Within DFT (PBEsol), ordered Mg0.5Zn0.5O (space group #156) ((0001) plane strained biaxially by -1.2%) is found to have an a-axis lattice constant of 3.192 Å, a c-axis lattice parameter of 15.92 Å, a ρ of 4.317 g/cm^3, an average nearest-neighbor distance ⟨dNN⟩ of 1.964 Å, a minimum first-shell distance around Zn of 1.965 Å and a longest Zn bond length in the first coordination shell of 1.973 Å.
Within DFT (PBE), Rh7Ni2Zn3C3 (space group #51) is found to have an a-axis lattice constant of 11.09 Å, a unit cell dimension b of 2.761 Å and a c-axis lattice parameter of 11.88 Å.
Within DFT (PBE), YAl4BN6 (space group #156) (P = 3 GPa) is found to have an a-axis lattice constant of 3.130 Å, a c-axis lattice parameter of 15.35 Å, a ρ of 3.719 g/cm^3, an average nearest-neighbor distance ⟨dNN⟩ of 1.845 Å, a minimum first-shell distance around B of 1.501 Å and a longest B bond length in the first coordination shell of 1.501 Å.
Within PBE+U, CoTeVO6 (space group #102) is found to have an a-axis lattice constant of 4.620 Å and a c-axis lattice parameter of 9.256 Å.